SCAN run on monoclinic caustic soda, (0 1 0) surface plane, 6.8 Å thick (remark: doubtful: it includes the strain energy of another functional's geometry) finished: surface energy per unit area = 0.53 J m-2
DFT (PBE) run on ZnSiN2 (space group P3m1), (11-20) surface, 7.7 Å film finished: surface energy per unit area = 0.94 J m-2
DFT (PBEsol) run on Au₃CuSn₄ (space group C2/m), (1 0 0) surface plane, 10.8 Å thick finished: surface energy per unit area = 1.02 J m-2
r2SCAN meta-GGA run on B1 strontium monoxide, (1 1 0) surface plane, 9.0 Å thick (remark: doubtful: it includes the strain energy of another functional's geometry) finished: surface energy per unit area = 1.37 J m-2